Computed values

compound  symmetry  method  ε(0)
Zr2SiGeO8  I-4m2  r2SCAN meta-GGA  13.8
YScCu2O2Se2  #99  r²SCAN+D3(BJ)-ATM  25.5
Rb2Na2ZrS3Se  #1  DFT (PBEsol)  6.2
PbCaF4  #141  DFT (PBEsol)  15.3